When a Ga atom (bonded to 5 O at 1.83 to 2.08 Å) in amorphous InGaZnO4 (quenched sample no. 4, free of defects) is calculated with r²SCAN with semicore states (remark: such values missed their lab check; a learned potential made the glass), the C_Q(⁷¹Ga) is 16.1 MHz.

We ran transition-state theory on r²SCAN+rVV10 on the reaction O-H* + RuCpEt(CO)2 → O-Ru(C5H5)(CO)2* + C2H6 (RuCpEt(CO)2 = dicarbonyl(cyclopentadienyl)(ethyl)ruthenium) at a full inhibitor layer of (dimethylamino)trimethylsilane (bound by SiMe3(NMe2) + H* → SiC3H9* + C2H7N; 0.7 per nm²) on amorphous SiO2 with a methylated surface, used as a model of SiOCH, having 2.8 Si-CH3 and 1.4 OH per square nanometer (A = 1.45 nm², P = 10 Pa) (remark: not checked against measurements; a higher saddle may lie on the way; an unconfirmed saddle; one patch of a glass that a learned potential made; the slab may have a lower form; with estimated vibrations) and found that its log10(r_net / s⁻¹) per site at 150 °C, competing reactions neglected is -27.5, its log10(r_net / s⁻¹) per site at 250 °C, competing reactions neglected is -22.5 and its log10(r_net / s⁻¹) per site at 350 °C, competing reactions neglected is -19.1.

When HfCl4 adsorbed on a full inhibitor layer of thiophene (bound by thiophene → C4H4S*; 2.7 per nm²), less one molecule per cell, on W(110) (clean surface) (1.48 nm² periodic slab model) is calculated with rev-vdW-DF2//r²SCAN+rVV10 (remark: not checked against measurements), the molecular E_ads, negative for exothermic adsorption is -2.31 eV.

When the reaction Ni(CH3NC(CH3)NCH2)* → Ni* + CH3NC(CH3)NCH2* on Ni/Si-terminated NiSi(111) is calculated with rev-vdW-DF2 (remark: the saddle has no imaginary mode on a rigid slab), the dTS(Ni-N), breaking bond is 3.02 Å, the q_Bader(ads) at the TS is -1.95 e and the ZPVE correction to the forward barrier height is 0.00 eV.

We ran rev-vdW-DF2 on CHCO* on Ir(111) and found that its shortest adsorbate-to-substrate C–Ir bond distance is 2.08 Å, its d_C–H of the adsorbed species is 1.10 Å, its internal C-C bond length of the adsorbate is 1.47 Å and its d_C–O of the adsorbed species is 1.20 Å.

When an Al atom (bonded to 4 O at 1.79 to 1.82 Å; 2.7 Å into the amorphous Al2O3 from the electrode's outer plane) in a stack of amorphous Al2O3 film with TiN(001) top and bottom electrodes is calculated with LAK ΔSCF on r²SCAN geometries (remark: atoms' shifts narrowly missed their lab check; one small model of the interface; the stack has a lower, rebuilt form; the oxide's binding energies are probably too high), the EB(Al 2p) relative to EF, calibrated to one measured peak is 76.22 eV.

When the reaction Mo((CH3)3CN)2(N(CH3)2)N* → Mo((CH3)3CN)2N* + N(CH3)2* on Mo/N-terminated β-Mo2N(001) is calculated with harmonic transition-state theory on RPBE//rev-vdW-DF2 (remark: the program warned about an electronic state), the log10(kf/s⁻¹) at 200 °C is 7.7, the log10(kf/s⁻¹) at 300 °C is 8.7, the log10(kf/s⁻¹) at 400 °C is 9.5 and the log10 of the backward rate constant in site⁻¹ s⁻¹ at 300 °C and unit coverages is 8.9.

When SiH4 on Si-terminated C54 TiSi2(111) with preadsorbed N(CH3)2 (3.7 nm⁻²) (periodic surface cell of 1.36 square nanometres) is calculated with rev-vdW-DF2 (remark: this method missed its lab check on clean surfaces; an adsorbed state may be short-lived; it may split as it lands), the Ead (negative = bound) is -0.24 eV.

We ran ωB97M-V//ωB97X-D3(BJ) on the reaction Mo(C6H6)(CO)(g) + e⁻ → Mo(CO)⁺(g) + C6H6(g) + 2e⁻ (remark: not checked against measurements) and found that its minimum energy thermochemically required for the reaction at 0 K is 8.82 eV.

We ran harmonic transition-state theory on rev-vdW-DF2 on the step with initial state cyclo[C(C(CH2)(CH3))CHCHC(CH2)CHCH]* and final state cyclo[C(C(CH)(CH3))CHCHC(CH2)CHCH]* + H* on Ru (0001) (remark: this method missed its lab check on barriers) and found that its log10(kf/s⁻¹) at 200 °C is 8.7, its log10(kf/s⁻¹) at 300 °C is 9.4, its log10(kf/s⁻¹) at 400 °C is 10.0 and its log10 of the backward rate constant in site⁻¹ s⁻¹ at 300 °C and unit coverages is 6.5.

We ran RPBE ΔSCF on r²SCAN+rVV10 geometries on a surface Ru atom (bonded to 6 Al and 4 Ru, and to C and Si of the adsorbate; 0.3 Å above the adsorbate-free surface's top heavy atom) beside reacted SiMe3F (split into C2H6FSi (on Ru) and CH3 (on Ru)) on clean RuAl(110) slab (coverage = 1.00/nm2) (remark: its lab check passed, but had no case like this; other products may be lower) and found that its Ru 3d5/2 chemical shift referenced to the substrate's own Ru 3d5/2 line is 0.45 eV.

We ran PBEsol on r²SCAN+rVV10 geometries on a substrate-free film comprising 5 (111) cation planes of the cubic ZrO2 crystal (P-43m) (at +1.5% biaxial strain, bare, held to its symmetry) (remark: not checked against measurements) and found that its excess energy of the equally strained parent bulk over the zero-strain bulk monoclinic polymorph (P21/c) is 116.7 meV per cation.

We ran RPBE on P at the Mo(001)/TiN(001) coincidence interface (1 solute per 0.79 nm², 8:9 surface unit cell match, twist angle 45°, TiN strain -0.7% and -0.7%) (remark: not checked against measurements; an idealized interface, with no sites tried inside the TiN) and found that its E_seg,min (from a bulk Mo substitutional site, negative if bound) is -2.41 eV.

When an O atom (bonded to 2 Ga and 2 Zn; 2.64 Å from the defect) at an O vacancy holding one H (charge -1; as H on metal; the missing O was bonded to 1 In and 2 Ga; nearest metals Ga at 2.0 Å, In at 2.1 Å, Ga at 2.2 Å, Ga at 2.6 Å and Ga at 3.4 Å) in a-In–Ga–Zn–O with cation ratio In:Ga:Zn = 2:3:1 is calculated with r²SCAN (remark: not checked against measurements; a learned potential made the glass; it may ionize in a larger cell; metals trap two of the electrons, and in HSE06 such forms are almost never as stable as charge +1; without the cell's charged background, about 0.2 eV higher per unit of positive charge; with the core hole its sign may differ), the initial-state O 1s core-level binding energy shift relative to the O average in the defect-free film is 0.21 eV and the O 1s binding energy shift without final-state effects, relative to the same atom in the absence of the defect is 0.12 eV.

We ran r²SCAN ΔSCF on r²SCAN+rVV10 geometries on a C atom (bonded to 3 H and C; one of 2 alike) of intact adsorbed 3-hexyne on bare Mo(110) slab (coverage = 0.89/nm2) (remark: its lab check passed, but had no case like this) and found that its EB(C 1s) (EF = 0, calibrated to one experimental line) is 284.86 eV.

We ran r²SCAN+rVV10 on an α-In2Se3-type monolayer of Ga2Se3 (at +1% biaxial strain, uniform polarization reversal at fixed lattice) (remark: not checked against measurements) and found that its switching barrier is 30.80 meV per 5-atom cell.